Simulation summary

We ran DFT-HSE06 on orthorhombic Ba₄S₃Te (Pmmm, No. 47) and found that its calculated bandgap energy is 2.59 eV.
When rhombohedral Y₂VPt₃ (R-3m, No. 166) is calculated with PET-OMat-S (machine-learned potential), the bulk modulus B is 145 GPa.
We ran rVV10 on HfMoS3Te (P3m1) (at 2 GPa) and found that its volume per atom is 21.0 Å^3/atom.
We ran vdW-DF3-opt1 on tetragonal WAg₂Cu (I4/mmm, No. 139) and found that its calculated bandgap energy is 0.00 eV.